Simulation summary

* Ba2ZnRhO6 (Fm-3m), at 300 K: r2SCAN lattice thermal conductivity 4.0 W/(m K), isotopically pure lattice thermal conductivity 4.1 W/(m K), lattice thermal conductivity in 100 nm grains 3.2 W/(m K), lattice thermal diffusivity 1.5 mm²/s, isochoric heat capacity 2.65 MJ/(m³ K), heat capacity weighted anharmonic linewidth percent of frequency 2.8
* CrScTeO6 (P-31c): r2SCAN+U formation energy -2.33 eV per atom
* AlGaZn3Se6 (R3): r2SCAN (remark: signs depend on the cell's orientation) second-harmonic coefficient (d33) 30.9 pm/V, second-harmonic coefficient (d31) -8.31 pm/V, second-harmonic coefficient (d22) 2.59 pm/V, second-harmonic coefficient (d11) 1.67 pm/V
* Y6TeO12 (R-3): r2SCAN mean phonon frequency (Y) 195 cm-1, mean phonon frequency (Te) 257 cm-1, mean phonon frequency (O) 427 cm-1